Computed values

Al substituting for In in PtIn2 in Fm-3m (1 in 16) was studied in DFT-PBEsol, where its density of states within about 0.4 eV of the Fermi level equals 0.416 states/eV per atom.

Within DFT-r2SCAN, a neutral vacant gold site (6-fold site) in Au5Ba in P6/mmm (36 atoms/cell) is found to have a density of states within about 0.4 eV of the Fermi level of 0.380 states/eV per atom.

Within DFT-PBEsol, neutral antisite titanium on the tungsten sublattice in TiWO4 in Pnc2 (24 atoms/cell) is found to have a density of states within about 0.4 eV of the Fermi level of 0.486 states/eV per atom.

Within DFT-PBE, AlTa3C2 MAX phase is found to have a density of states within about 0.4 eV of the Fermi level of 0.202 states/eV per atom.

Within DFT (LDA), a silicon-on-phosphorus substitution in CuSrP in P63/mmc (site fraction 1/8) is found to have a density of states within about 0.4 eV of the Fermi level of 0.182 states/eV per atom.

Within DFT-r2SCAN, a lead-on-germanium substitution in ordered NiGe0.25Si0.75 in R3 (site fraction 1/4) is found to have a density of states within about 0.4 eV of the Fermi level of 0.379 states/eV per atom.

Within DFT-PBEsol, an aluminum-on-arsenic substitution (next to 3 Nb and 2 Ta) in MoNb2TaAs8 in Cm (6.25% Al substitution) is found to have a density of states within about 0.4 eV of the Fermi level of 0.313 states/eV per atom.

Sb substituting for S (site 3 of 6) in TaWS3Se in P3m1 (16.7% Sb) was studied in LDA (VWN), where its density of states within about 0.4 eV of the Fermi level equals 0.306 states/eV per atom.

Within optB86b-vdW, VTiP2Te6 in C2 is found to have a density of states within about 0.4 eV of the Fermi level of 0.606 states/eV per atom, a spin polarisation near the Fermi level of 17.09 % and a largest spin moment on one atom of 1.944 μB.

Substitutional cesium in fcc actinium (3.7% Cs substitution) was studied in DFT (LDA) (remark: doubtful), where its density of states within about 0.4 eV of the Fermi level equals 1.559 states/eV per atom.

ordered Nb0.25Ta0.75O2 in P2/m was studied in DFT-PBE, where its density of states within about 0.4 eV of the Fermi level equals 0.426 states/eV per atom.

Co2Cu in P-3m1 was studied in DFT-PBEsol, where its density of states within about 0.4 eV of the Fermi level equals 0.811 states/eV per atom, its spin polarisation near the Fermi level equals -57.65 % and its largest spin moment on one atom equals 1.663 μB.

NiIrTi2Si2 in P21/m was studied in DFT-PBEsol, where its density of states within about 0.4 eV of the Fermi level equals 0.677 states/eV per atom.

Within DFT (LDA), a neutral vacant gallium site in Al2GaMn2Ge in P4mm (24 atoms/cell) is found to have a density of states within about 0.4 eV of the Fermi level of 0.546 states/eV per atom, a spin polarisation near the Fermi level of -20.88 %, a net spin moment of the cell of 17.44 μB and a largest spin moment on one atom of 2.470 μB.

A fluorine-on-nitrogen substitution (next to 4 Ta and 2 W) in WTaN2 in Pmm2 (25% F substitution) was studied in DFT-r2SCAN, where its density of states within about 0.4 eV of the Fermi level equals 0.482 states/eV per atom.

A gallium-on-aluminum substitution in H-phase AlTi2N (12.5% Ga substitution) was studied in DFT (LDA), where its density of states within about 0.4 eV of the Fermi level equals 0.446 states/eV per atom.